DFT results

r2SCAN+rVV10 and r2SCAN run on InAlS3 (#36) (remark: signs depend on the cell's orientation) finished: piezoelectric constant e15 = 0.10 C/m², piezoelectric constant e24 = 0.05 C/m², piezoelectric constant e31 = 0.01 C/m², piezoelectric constant e32 = 0.03 C/m², piezoelectric constant e33 = -0.34 C/m²
DFT (r2SCAN) run on SrGa4O7 (#31) finished: phonon frequency ω of the mode with the highest Raman intensity = 327 cm-1, percent area of the most intense Raman band = 22, Raman scattering efficiency S of the strongest mode = 66 ×10⁻⁹ per cm per sr, combined scattering efficiency of all Raman-active modes = 300 ×10⁻⁹ per cm per sr, average high-frequency dielectric constant ε_∞ = 3.16
DFT (r2SCAN) run on Zn2CrN3 (#36), evaluated at temperature T = 600 K finished: a-axis lattice thermal conductivity of a single 100 nm grain = 5.1 W/m·K, lattice thermal conductivity κ_L of an individual 100 nm crystallite along the b axis = 5.5 W/m·K, single-grain lattice thermal conductivity κ_l (c axis, 100 nm grain) = 5.9 W/m·K
r2SCAN + SOC run on β-iron tetraphosphide, n-type carriers (remark: The undoped crystal's own electrons and holes change the coefficient by 10 μV/K or more up to 10¹⁸ per cm³ at 900 K, and the second set's often at heavier doping and lower temperature too. Those values hang on the gap, and on giving electrons and holes the same relaxation time. r2SCAN usually makes a gap too narrow) finished: S (300 K, doping 1e+18 cm⁻³) = -594 μV/K, S (300 K, doping 1e+19 cm⁻³) = -400 μV/K, S (300 K, doping 1e+20 cm⁻³) = -227 μV/K, S (300 K, doping 1e+21 cm⁻³) = -90 μV/K
HSE06 + SOC run on CuPt2S4 (#10), hole transport finished: S (300 K, doping 1e+18 cm⁻³) = 563 μV/K, S (300 K, doping 1e+19 cm⁻³) = 373 μV/K, S (300 K, doping 1e+20 cm⁻³) = 229 μV/K, S (300 K, doping 1e+21 cm⁻³) = 74 μV/K
HSE06 + SOC run on ordered YAgTe0.5Se1.5 (#8) finished: undoped Seebeck coefficient at 900 K = -13 μV/K
DFT (r2SCAN) run on ordered Ga0.75Al0.25P (#215), evaluated at temperature T = 600 K finished: phononic part of the thermal conductivity = 25 W/m·K, lattice thermal conductivity κ_l in the absence of isotopic disorder = 25 W/m·K, lattice thermal conductivity at a grain size of 100 nm = 8.4 W/m·K, lattice heat diffusivity = 13 mm²/s, isochoric heat capacity per unit volume = 1.96 MJ/(m³ K), heat-capacity-weighted mean anharmonic linewidth relative to frequency (%) = 1.3
r2SCAN + SOC run on YAuTe2 (#38), n-type carriers (remark: The undoped crystal's own electrons and holes change the coefficient by 10 μV/K or more up to 10²¹ per cm³ at 300 K, up to 10²¹ at 600 K and up to 10²¹ at 900 K, and the second set's often at heavier doping and lower temperature too. Those values hang on the overlap, and on giving electrons and holes the same relaxation time. r2SCAN can close a real gap. HSE06 gives these bands no gap) finished: S (300 K, doping 1e+18 cm⁻³) = -1 μV/K, S (300 K, doping 1e+19 cm⁻³) = -1 μV/K, S (300 K, doping 1e+20 cm⁻³) = -1 μV/K, S (300 K, doping 1e+21 cm⁻³) = 0 μV/K